First-principles data

[r2SCAN+rVV10] Cl/Si(001)-(2×1) with rebonded SB-type steps, reaction SiCl2(g) + Cl* → SiCl3* (insertion in a surface bond) at a surface Si atom that is rebonded to a step, periodic surface cell, 4.73 nm² (remark: not checked against measurements): transition-state energy relative to the adsorbed state = 0.66 eV, transition-state energy relative to the separated reactants = -0.11 eV, reverse barrier height Eb,rev = 1.96 eV, effective energy barrier (largest climb from any state to any later state on the path) = 0.66 eV
[r2SCAN+rVV10] Ge(001) 2×1 surface without co-adsorbates, reaction H* + H* → H2(g) (recombinative desorption) at the two atoms of one dimer (Ge-H and Si-H), periodic surface cell, 2.56 nm² (remark: this method missed its lab check on barriers; a higher saddle may lie on the way; other bonds change too; the surface rearranged as it relaxed): ΔE‡ = 2.01 eV, barrier for the back reaction of the adsorbed products = 0.49 eV
[ωB97M-V//r2SCAN+rVV10] amorphous SiO₂ with a surface OH concentration of 4.1 × 10¹⁴ cm⁻², etch step (*O)2SiF(OH) + HF(g) + HF(g) → (*O)SiF2(OH) + *OH + HF(g) (HF breaking the Si-O back bond, with a second HF as the proton's relay), four-coordinate silicon site, initial bond distances 1.59 Å to fluorine and 1.59, 1.61 and 1.63 Å to oxygen, 1.45 nm² cell (remark: r2SCAN+rVV10 missed its lab check on barriers; one patch of a glass that a learned potential made; one site of one small amorphous model; the reference surface relaxed to a lower form; the surface is metastable, as it has a lower form): ΔE‡ relative to the adsorbed state = 0.97 eV, transition-state energy relative to the separated reactants = -0.14 eV, ETS − E_products(ads) = 0.82 eV
[HSE06-D3(BJ)//r2SCAN+rVV10] fluorinated α-phase Al₂O₃(0001) with 15.3 F per square nanometre, ligand transfer F* + Si(CH3)3(NMe2) → NMe2* + SiF(CH3)3, which hands NMe2 to a top Al atom (originally bonded to 3 O and 3 F), 1.37 nm^2 surface supercell (remark: r2SCAN+rVV10 missed its lab check on barriers; a higher saddle may lie on the way; a surface atom is also pulled from its site): ΔE‡ relative to the adsorbed state = 2.59 eV, transition-state energy relative to the separated reactants = 2.00 eV, ETS − E_products(ads) = 0.54 eV
[rev-vdW-DF2//r2SCAN+rVV10] OH-covered Cu₂O(100) (5.6 bridging OH per nm²), a model for native Cu oxide, reaction Mo(cht)(CO)3 → Mo(cht)(CO)2* + CO (Mo(cht)(CO)3 = tricarbonyl(cycloheptatriene)molybdenum), simulation cell cross-section 1.43 nm² (remark: r2SCAN+rVV10 missed its lab check on barriers): ΔE‡ (from the adsorbed state) = 1.51 eV, transition-state energy relative to the separated reactants = 0.74 eV
[PBE0-D3(BJ) on r2SCAN+rVV10 geometries] a-SiN:H ([H] = 20 at.%, cell composition Si₄₄N₆₂H₂₆), reaction Si-N + H2O → Si-OH + H-N of one molecule with one Si-N bond, one reaction site selected for a low transition state, bond length 1.74 Å, 4 N on the attacked Si, 1 H and 2 Si on the leaving N, angles to that bond at N of 115° and 124° (remark: barely checked against measurements; the glass is a bond-switching model; probably about 0.2 eV too low, to judge by coupled cluster on molecules; next to no barrier is left with zero-point energy; the attacked bond doesn't fully break): barrier to reaction from the molecule's energetically most favourable state beside the bond = 0.07 eV
[rev-vdW-DF2//r2SCAN+rVV10] H-covered 4H-SiC(0001) with bilayer steps, reaction CH3(g) + H* → CH4(g) (abstraction by a radical) at a surface C atom at a step's edge, 2.62 nm² cell (remark: r2SCAN+rVV10 missed its lab check on barriers): transition-state energy relative to the adsorbed state = 0.31 eV, transition-state energy relative to the separated reactants = 0.14 eV, barrier for the back reaction of the adsorbed products = 0.65 eV, max(Ej − Ei) over all states i and later states j of the reaction path, including the desorbed state = 0.31 eV
[r2SCAN+rVV10] clean Co(0001), reaction BuPO3H2 → O2P(OH)Bu* + H* (by O-H scission; BuPO3H2 = butylphosphonic acid), simulation cell cross-section 1.47 nm² (remark: this method missed its lab check on barriers): ΔE‡ (from the adsorbed state) = 0.32 eV, transition-state energy relative to the separated reactants = -1.43 eV